Computed values

When ZrVW4 in F-43m is calculated with DFT-r2SCAN, the phonon-limited resistivity at 300 K is 19 μΩ cm.
We ran DFT-PBEsol on MoRu2Ni in P-6m2 (at 1.5 GPa) and found that its phonon-limited resistivity at 300 K is 24 μΩ cm.
We ran DFT-PBEsol on GaNi₂Y in P6₃/mmc and found that its phonon-limited resistivity at 300 K is 15 μΩ cm.
When GaInTi₂ in P4/mmm (on the lattice of Ti2InAl) is calculated with DFT-PBEsol, the phonon-limited resistivity at 300 K is 20 μΩ cm.
When SrMgPdSi2 in I-4m2 is calculated with DFT-PBEsol, the phonon-limited resistivity at 300 K is 15 μΩ cm.
When Sc₂P in P4/nmm (on the lattice of Sc2As) is calculated with DFT-PBEsol, the phonon-limited resistivity at 300 K is 45 μΩ cm.
We ran DFT-r2SCAN on AlZn₃Y₂ in Cm and found that its phonon-limited resistivity at 300 K is 38 μΩ cm.
We ran DFT-PBEsol on MgAg6Al in P4/mmm and found that its phonon-limited resistivity at 300 K is 6 μΩ cm.